* anti-ThCr2Si2-type Ce2BiO2 (I4/mmm): r2SCAN interband imaginary permittivity ε″ at 3 eV 6.1, interband imaginary permittivity ε″ at 5 eV 7.1
* Ir<sub>2</sub>Ca<sub>2</sub>B (Immm, no. 71): r2SCAN interband imaginary permittivity ε″ at 3 eV 14, interband imaginary permittivity ε″ at 5 eV 7.9
* RhTeS<sub>2</sub> (R-3m, no. 166): r2SCAN interband imaginary permittivity ε″ at 0.5 eV 2.3, interband imaginary permittivity ε″ at 0.75 eV 7.2, interband imaginary permittivity ε″ at 1 eV 12, interband imaginary permittivity ε″ at 1.25 eV 16, interband imaginary permittivity ε″ at 1.5 eV 19, interband imaginary permittivity ε″ at 2 eV 19
* RhCaSrP (Amm2, no. 38): r2SCAN interband imaginary permittivity ε″ at 0.5 eV 14, interband imaginary permittivity ε″ at 0.75 eV 6.2, interband imaginary permittivity ε″ at 1 eV 5.4, interband imaginary permittivity ε″ at 1.25 eV 5.8, interband imaginary permittivity ε″ at 1.5 eV 13, interband imaginary permittivity ε″ at 2 eV 17